Calculated properties

Ir_1 on Mo(100) was studied in r2SCAN+rVV10 (remark: this method missed its lab check on metal adatoms; the slab's magnetism may be an artefact), where its adsorption energy relative to the free atom (negative = bound) equals -7.807 eV.
Within HSE06+D3(BJ)//r2SCAN+rVV10, a single Ge adatom on Si(100)-(2×1), with one Cl on each dimer atom (remark: not checked against measurements; the adatom is metastable, as it's lower once it enters or rearranges the surface) is found to have an adsorption energy relative to the free atom (negative = bound) of -1.722 eV.
Within r2SCAN+rVV10, a single Mg adatom on bare CoSi2(111), ending in a Si-Co-Si trilayer (remark: this method missed its lab check on metal adatoms) is found to have an adsorption energy relative to the free atom (negative = bound) of -3.210 eV.